Calculated properties

1. Ge4SiSn3 [Amm2]: HSE06 hybrid DFT average volume per atom 27 Å3/atom
2. AlNbV [Imma]: BEEF-vdW near-Fermi-level density of states (DOS, window half-width ≈ 0.4 eV) 0.925 states/eV per atom
3. Nb5Pd [Cmmm], +2% biaxial strain in the (010) plane: PET-OMat-S (machine-learned potential) (remark: without LO-TO splitting) highest optical phonon frequency at Γ 223 cm^-1
4. Ba2Cd3Ge [R-3m]: HSE06 hybrid DFT theoretical bandgap energy 0.0 eV
5. HfSe4Zr [C2/m]: DFT-LDA (remark: doubtful: it includes the strain energy of another functional's geometry) heat of formation -1.3 eV/atom
6. AlAsPTl [P-4m2]: GGA-PBEsol (remark: without LO-TO splitting) highest optical phonon frequency at Γ 394 cm^-1
7. Mo2Ta5 [I4/mmm]: GGA-PBEsol lowest ω_opt(Γ) (< 0 if imaginary) 50.29 cm^-1
8. BiKSSe [Cm]: r2SCAN meta-GGA highest zone-center phonon frequency of the computed cell 345.2 cm^-1
9. MgCdPb4S2Se4 [Cm]: GGA-PBEsol harmonic mean of the directional hole effective masses 0.221 m_0, G_H 20.64 GPa, Young's modulus (Voigt–Reuss–Hill average) 53.06 GPa, highest zone-center phonon frequency of the computed cell 278.3 cm^-1, mixing energy relative to MgPb2SSe2 and CdPb2SSe2 in the Cmc21 structure 0.259 meV atom⁻¹, ν_VRH 0.285
10. BZr [Cmcm]: r2SCAN meta-GGA average volume per atom 14 Å3/atom
11. Cu2HgSe2SiTe2 [Fmm2]: PBEsol+D3(BJ) near-Fermi-level density of states (DOS, window half-width ≈ 0.2 eV) 0.084 states/eV per atom
12. Mo4TaW3 [Pmmm], -0.75% biaxial strain in the (100) plane: PET-OMat-S (machine-learned potential) average volume per atom 16 Å3/atom